crystal; symmetry; case; method; work function [eV]
NiPtGeSi(0 1 0); No. 26; 6.0-Å-thick slab; r²SCAN; 4.8
SnPS3; -; Bi substituting for Sn in a sheet, 1 in 6; GGA-PBE; 4.4